Simulation summary

[DFT-r2SCAN] Ba₄Cu₂S₃ in P3̄m1: magnetization M = 0.00 μ_B/atom
[DFT-r2SCAN] MnRhPdSn in F4̄3m: heat of formation = -0.52 eV atom⁻¹
[DFT-r2SCAN] ordered Ba₁.₅Ca₀.₅SiO₄ in P3̄m1: atomic volume = 15.3 Å^3/atom
[r²SCAN+U] Li₅Mn₄O₁₀ in P1: calculated smallest direct band-gap energy Eg,dir = 1.14 eV
[DFT-r2SCAN] LaRh2Ir3 in P6/mmm: heat of formation = -0.39 eV atom⁻¹
[DFT-r2SCAN] PaBeGa in P6₃/mmc: shear modulus of elasticity = 84.4 GPa, Young's modulus = 204 GPa
[r²SCAN+rVV10] LaMg₃Sb₃ in P6₃/mmc: magnetization M = 0.00 μ_B/atom
[DFT-r2SCAN] La₂MgSb₄ in Pccm: ρ = 6.04 g/cm³, E_hull (compound itself excluded from the hull) = 46 meV atom⁻¹, cohesive energy of the solid = 3.79 eV atom⁻¹, DOS(EF) = 0.27 per eV per atom
[r²SCANh] BaAgTeF in P4/nmm: calculated smallest direct band-gap energy Eg,dir = 2.61 eV, ρ = 6.50 g/cm³, E_hull (compound itself excluded from the hull) = -48 meV atom⁻¹
[DFT-HSE06] Na₂LuBiO₄ in I4̄m2: atomic volume = 13.9 Å^3/atom
[DFT-HSE06] C-type Tm₂Si₂O₇ (remark: 4f levels left out): calculated Eg = 6.75 eV
[the learned potential PET-MAD] Na₂SnO₃ in C2/m: energy of the lowest competing structure found relative to the crystal (both relaxed with a machine-learned potential only) = 93 meV atom⁻¹
[r²SCAN+rVV10] NiCrO₃ in R3c: heat of formation = -1.81 eV atom⁻¹
[PBE+U] ZnFeO2 in Pna21: heat of formation = -1.57 eV atom⁻¹
[DFT-HSE06] K2CrO3 in Cmc21: calculated Eg = 2.85 eV
[DFT-r2SCAN] MnBe2B2 in Immm, no spin: atomic volume = 7.6 Å^3/atom
[r²SCAN+rVV10] Tl₄TeO₅ in P1: ρ = 9.37 g/cm³, E_hull (compound itself excluded from the hull) = 28 meV atom⁻¹, cohesive energy of the solid = 3.57 eV atom⁻¹
[r²SCAN+D4] (P₃N₃Br₂Cl₄)(Br₂) in Cm: ρ = 2.71 g/cm³, E_hull (compound itself excluded from the hull) = 53 meV atom⁻¹
[r²SCAN+U] Na₂Fe(O₂)(PO₄) in P1̄: atomic volume = 11.5 Å^3/atom
[r²SCAN+U] Mg₄Ni₂PtO₈ in I4/mmm: magnetization M = 0.00 μ_B/atom
[r²SCAN+rVV10] CoSBr in F4̄3m: magnetization M = 0.00 μ_B/atom
[PBEsol+DMFT at 600 K] CuMn₂F₆ in Cmmm, double counting: following, kelvin: 600: magnetic-ion share of the DMFT DOS at the gap edge where that share is smaller (0 if gapless or if a wide band sets the gap) = 3 %
[DFT-r2SCAN] NbBi₂ in I4/mcm: ρ = 11.44 g/cm³, cohesive energy of the solid = 3.58 eV atom⁻¹, DOS(EF) = 0.70 per eV per atom
[DFT-r2SCAN] UVC₂ in Pnma: ρ = 10.93 g/cm³, E_hull (compound itself excluded from the hull) = -41 meV atom⁻¹, cohesive energy of the solid = 6.82 eV atom⁻¹, DOS(EF) = 0.79 per eV per atom